Calculated properties

* bismuth indium telluride (BiInTe3) (space group R3m, no. 160): AFQMC energy of cohesion 2.773 eV atom⁻¹